{"compound": "clean GaAs(111)A-2×2", "system": "reaction PH3(g) → PH2* + H* (dissociative adsorption; PH2 goes to the Ga atom and H to the As atom) at two bonded surface atoms (bare Ga and bare As), 1.66 nm² cell", "method": "HSE06-D3(BJ)//r2SCAN+rVV10", "remark": "not checked against measurements", "adsorption energy of the reactant before it reacts (negative values mean binding) [eV]": -0.64, "reaction energy from separated reactants to product [eV]": -0.41}
{"compound": "Rh", "space_group": "Fm-3m", "system": "randomly placed Ta atoms on Rh sites, 12.0 per 100 lattice sites, atoms at rest, averaged over directions", "method": "LDA + Kubo-Greenwood on PBEsol geometries", "electrical resistivity in the T → 0 limit [micro-ohm cm]": 34.1, "ratio of residual resistivity ρ0 to defect content [μΩ cm per % of sites]": 2.8}
{"compound": "low-cristobalite SiO2 (101) facet carrying trimethylsilyloxy groups at 2.4/nm² and OH at 2.4/nm²", "system": "Nb atom (bonded to 5 Cl, and to O of the surface) of intact adsorbed NbCl5, θ = 0.61 nm⁻²", "method": "r2SCAN ΔSCF on r2SCAN+rVV10 geometries", "remark": "its lab check passed, but had no case like this; one of several forms of this termination; its calibration, in a metal, may not carry over; less sure, as electrons probably drifted into a level that the hole pulls down; less sure for a transition metal in a compound", "Nb 3d5/2 core-level binding energy (CLBE, from the surface's pre-adsorption vacuum level, aligned to one measured peak) [eV]": 212.97}
{"compound": "surface reaction cyclo[CH(O)CHCHCHCHCH](ads) → C6H6(ads) + O(ads) on W(110)", "method": "harmonic transition-state theory on RPBE//rev-vdW-DF2", "lg(k_fwd/s⁻¹) at 200 °C": 11.2, "lg(k_fwd/s⁻¹) at 300 °C": 11.6, "lg(k_fwd/s⁻¹) at 400 °C": 11.9, "log10 of the backward rate constant in site⁻¹ s⁻¹ at 300 °C and unit coverages": -6.2}
{"compound": "the reaction 3 HfF4(g) + 6 N2H4(g) → Hf3N4(s) + 2 N2(g) + 4 NH3(g) + 12 HF(g)", "method": "r2SCAN+rVV10//rev-vdW-DF2", "remark": "this method missed its lab check, putting depositions too far uphill", "reaction energy from total electronic energies [eV]": 2.33, "ΔG at 200 °C with each gas at 1 bar [eV]": -3.77, "ΔG at 300 °C with each gas at 1 bar [eV]": -4.86, "ΔG at 400 °C with each gas at 1 bar [eV]": -5.97}
{"compound": "ZnTe", "system": "substitutional Cl on the Te site, total magnetic moment 1 μB for q = 0 and 0 μB for q = -1", "method": "HISS", "remark": "one charge is never the lowest (negative U)", "configuration-coordinate difference ΔQ between the q = 0 and q = -1 equilibrium geometries [amu^½ Å]": 16.52, "largest single-atom relaxation between charge states 0 and -1 [angstrom]": 1.36}
{"compound": "bare monoclinic HfO2(001)", "system": "F atom (bonded to 2 Hf of the surface) of reacted MoF6 (split into F4Mo (on Hf and O) and 2 × F (on Hf)), coverage 0.95 per nm²", "method": "r2SCAN on r2SCAN+rVV10 geometries", "remark": "the surface is metastable, as it has a lower form; other products may be lower", "Bader charge on F in the ground state [e]": -0.74, "final-state Bader charge of F, including the core-hole charge [e]": 0.00, "ΔN_Bader of the adsorbate (core-hole state minus ground state, overestimates charge transfer)": 0.22}
{"compound": "initially clean Ge(100)-p(2×2) with buckled dimers after adsorption of 0.8 S atoms per nm²", "system": "reaction H2S(g) → S(surface) + H2(g), surface area of 1.28 nm² per cell", "method": "r2SCAN+rVV10", "remark": "this method missed its lab check on metals", "avg. reaction energy, zero to current coverage [eV]": -0.83}
{"compound": "bare β-Si3N4(10-10)", "system": "C atom (bonded to 3 H and Si; C-Si 1.87 Å) of intact adsorbed SiMe3(NMe2), coverage 0.76 per nm²", "method": "PBEsol ΔSCF on r2SCAN+rVV10 geometries", "remark": "not checked against measurements; a bond of the surface opens", "ΔBE(C 1s) vs. C bonded to 3 H and 1 Si in Me3SiNMe2(g) [eV]": 1.10}
{"compound": "wurtzite AlN with Hf on 6.25% of the cation sites and compensating vacancies on 2.08% of the cation sites", "system": "(0001) film at 0% biaxial strain, one quasi-random Al44Hf3N48 cell, uniform polarization reversal through the layered hexagonal structure", "method": "DFT-LDA", "remark": "not checked against measurements", "ferroelectric switching barrier [meV per formula unit]": 323.2, "energy of the polarization-reversed state with respect to the starting state, for a fixed dopant arrangement [meV per formula unit]": 2.4, "Ps = ΔP/2 along the c axis [μC/cm²]": 129.1}
{"compound": "surface reaction SiHF2_ads → SiHF_ads + F_ads on CoSi2(110), Co/Si termination", "method": "optB88-vdW//rev-vdW-DF2", "remark": "the same calculation in rev-vdW-DF2 missed its lab check", "activation barrier relative to the adsorbed reactant [eV]": 0.62}
{"compound": "zinc-blende ZnS(110) with 1 ML of H2S (one per surface Zn), one-third dissociated into SH and H", "system": "band of the rock of CH3 bonded to Si (the highest in wavenumber of 3 such; 3 modes per cell) at the reacting site after the step S-H* + SiMe3(NMe2) → S-SiMe3* + HNMe2, in-plane cell area of 1.2 nm²", "method": "DFT (PBEsol)", "remark": "not checked against measurements; the product may have lower forms; rough, from few k-points", "infrared intensity per cell, sum of the two in-plane polarizations [km/mol]": 360}